Calculated properties

compound, functional, remark, result
TiS2/1L-SnS2, r²SCAN+rVV10 with HSE06 band edges, "this method failed a lab check: a barrier's change between two contacts, against spectra", n-SBH 0.846 eV; p-SBH 1.618 eV
F-43m GaP(110) on P2/c Lu2WO6(001), r²SCAN+rVV10 with HSE06 band edges, -, VBO (GaP relative to Lu2WO6) 3.11 eV; CBO (GaP relative to Lu2WO6) 0.58 eV
"Ru2Si on Si(111), with segregated O", r²SCAN with HSE06 band edges, this method failed its lab check, n-SBH 0.67 eV; p-SBH 0.45 eV
ReW on amorphous Al2O3, r²SCAN with HSE06 band edges, a learned potential made the glass; doubtful, p-SBH 4.336 eV
α-Pt2Si(100) on a tetragonal Cu2ZnGeS4(110) substrate, r²SCAN+rVV10 with HSE06 band edges, this method failed a lab check: a barrier's change between two metals on one substrate, n-SBH 1.03 eV; p-SBH 0.64 eV
P63mc BeO(10-10) on Fm-3m Ir(100), r²SCAN+rVV10, this method missed its lab check, zero-frequency relative permittivity of the film's bulk crystal in the out-of-plane direction 6.71; clamped-ion bulk permittivity of the film material in the film thickness direction 2.95
La2Ni3/CdZnTe2(001) interface, r²SCAN with HSE06 band edges, this method failed its lab check, n-SBH -0.14 eV; p-SBH 1.62 eV
trigonal Ge2As2Te5(0001)/cubic HfO2(111) interface, r²SCAN+rVV10, -, ideal work of separation 0.32 J m-2; shortest interfacial contact distance 3.27 Å; interfacial dipole shift -0.07 eV
P-62m Pd2Si(11-21) on F-43m AlSb(110), r²SCAN+rVV10, this method failed a lab check: work of separation, ideal work of separation 1.40 J m-2
film of trigonal BaMg2Bi2(0001) on rhombohedral ScCl3(0001), r²SCAN+rVV10 with HSE06 band edges, -, VBO (BaMg2Bi2 relative to ScCl3) 4.98 eV; CBO (BaMg2Bi2 relative to ScCl3) 0.40 eV
Cr3Si on N-terminated diamond(111), DFT-r2SCAN, -, interfacial energy 3.76 J m-2
zircon-type ZrSiO4(110)/rutile RuO2(100) interface, r²SCAN+rVV10, an idealized interface; this method failed its lab check, frozen-ion inverse interfacial capacitance 1.2 m²/F; excess equivalent oxide thickness Δteq at fixed ionic positions 0.4 Å